When O-deficient site (V_O) with 2 H added, close to the a-Al₂O₃/a-InGa₃Zn₂O₈ interface (0.4 Å into the amorphous Al2O3 from interface 2) is calculated with HSE06 (remark: one site in one model; not checked against measurements), the Eb relative to 2 free H atoms (positive if bound), at fixed charge q = +1 is 3.41 eV.
When an O vacancy with added 2 H near the interface of amorphous HfO2 on amorphous In3GaZn2O8 (6.4 Å into the amorphous In3GaZn2O8 from interface 1) is calculated with HISS (remark: one site in one model; a lower structure may be missing; not checked against measurements), the Eb relative to 2 free H atoms (positive if bound), at fixed charge q = +2 is 4.39 eV and the passivation energy gain relative to 2 free H atoms (positive = bound), for the Fermi level at EC in a-In₃GaZn₂O₈ is 4.39 eV.
We ran HISS on O-deficient site (V_O) with 2 H added, close to the a-HfO₂/a-InGaZn₄O₇ interface (0.9 Å into the amorphous InGaZn4O7 from interface 2) (remark: one site in one model; not checked against measurements) and found that its Eb relative to 2 free H atoms (positive if bound), at fixed charge q = 0 is 4.25 eV.
We ran HISS on O-deficient site (V_O) with 2 H added, close to the a-Al₂O₃/a-SiO₂ interface (1.2 Å into the amorphous Al2O3 from interface 1) (remark: one site in one model; the defect moves or rebonds away from this site; not checked against measurements) and found that its Eb relative to 2 free H atoms (positive if bound), at fixed charge q = +1 is 3.70 eV.
When an O vacancy with added 2 H near the interface of amorphous Al2O3 on amorphous InGaZnO4 (0.2 Å into the amorphous InGaZnO4 from interface 1) is calculated with HSE06 (remark: one site in one model; a lower structure may be missing; not checked against measurements), the Eb relative to 2 free H atoms (positive if bound), at fixed charge q = +2 is 5.32 eV and the passivation energy gain relative to 2 free H atoms (positive = bound), for the Fermi level at EC in a-InGaZnO₄ is 5.32 eV.
When O-deficient site (V_O) with 2 H added, close to the a-HfO₂/a-In₂O₃ interface (1.3 Å into the amorphous In2O3 from interface 1) is calculated with HISS (remark: one site in one model; a nearby site is lower; a lower state of another sort isn't counted; a lower structure may be missing; not checked against measurements), the Eb relative to 2 free H atoms (positive if bound), at fixed charge q = +2 is 4.64 eV.
When model 2 of an O vacancy with added 2 H near the a-SiO₂/a-InGaZnO₄ interface (2.3 Å into the amorphous InGaZnO4 from interface 1) is calculated with HISS (remark: one site in one model; not checked against measurements), the Eb relative to 2 free H atoms (positive if bound), at fixed charge q = +1 is 5.38 eV.
When an O vacancy with 2 added H atoms near the amorphous Al₂O₃/bixbyite In₂O₃(001) interface (1.2 Å into the amorphous Al2O3 from interface 1) is calculated with HISS (remark: one site in one model; a lower structure may be missing; not checked against measurements), the Eb relative to 2 free H atoms (positive if bound), at fixed charge q = +2 is 4.37 eV and the binding energy (positive if bound) relative to 2 free H atoms (Fermi level at the CBM of bixbyite In2O3) is 4.37 eV.
We ran HISS on O-deficient site (V_O) with 2 H added, close to the a-HfO₂/a-InGaZnO₄ interface (2.4 Å into the amorphous InGaZnO4 from interface 1) (remark: one site in one model; includes a wider rearrangement of the stack; a lower structure may be missing; not checked against measurements) and found that its Eb relative to 2 free H atoms (positive if bound), at fixed charge q = +2 is 4.67 eV.
We ran r2SCAN on O-deficient site (V_O) with 2 H added, close to the a-Al₂O₃/a-InGaZn₄O₇ interface (0.7 Å into the amorphous Al2O3 from interface 1) (remark: one site in one model; includes a wider rearrangement of the stack; not checked against measurements) and found that its Eb relative to 2 free H atoms (positive if bound), at fixed charge q = 0 is 4.86 eV.
When O-deficient site (V_O) with 2 H added, close to the a-HfO₂/a-InGa₃Zn₂O₈ interface (0.2 Å into the amorphous HfO2 from interface 1) is calculated with HSE06 (remark: one site in one model; not checked against measurements), the Eb relative to 2 free H atoms (positive if bound), at fixed charge q = 0 is 4.20 eV.
We ran r2SCAN on In-deficient site (V_In) with 2 H added, close to the a-Al₂O₃/a-In₃GaZn₂O₈ interface (2.3 Å into the amorphous In3GaZn2O8 from interface 1) (remark: one site in one model; not checked against measurements) and found that its Eb relative to 2 free H atoms (positive if bound), at fixed charge q = 0 is 8.76 eV and its binding energy of 2 H relative to free atoms (positive = bound), with the Fermi level at midgap of amorphous In₃GaZn₂O₈ is 9.31 eV.
We ran HISS on a regular C-C bond with added 2 H near the interface of SiO2 on the polar faces of 4H-SiC (model 4) (1.1 Å into the 4H-SiC from interface 1, the Si face, (0001), of 4H-SiC against SiO2) (remark: one site in one model; not checked against measurements) and found that its Eb relative to 2 free H atoms (positive if bound), at fixed charge q = -1 is 4.66 eV and its Eb relative to 2 free H atoms (positive if bound), at fixed charge q = -2 is 5.77 eV.